First-principles data

## Rb2ZnPH in P21/m
r²SCAN+rVV10 results
nearest neighbours (Zn–H): 1.70 Å
nearest neighbours (Zn–P): 2.32 Å
nearest neighbours (Rb–H): 2.88 Å

## BiRh$_{4}$Sb$_{12}$ in Im$\bar{3}$
DFT-r2SCAN results
field gradient Vzz (Rh): -1.97 ×10²¹ V/m²
field gradient's asymmetry (Rh): 0.00
field gradient Vzz (Bi): 0.00 ×10²¹ V/m²
field gradient Vzz (Sb): -17.5 ×10²¹ V/m²
field gradient's asymmetry (Sb): 0.75
quadrupole coupling size (Sb): 229 MHz

## Y6IrSn2 in P-62m
DFT-r2SCAN results
net spin moment (with spin-orbit coupling): 1.83 μB per formula unit

## TiZr$_{3}$Mg$_{2}$C$_{2}$ in P3m1
DFT-r2SCAN results
states at the Fermi level: 0.69 per eV per atom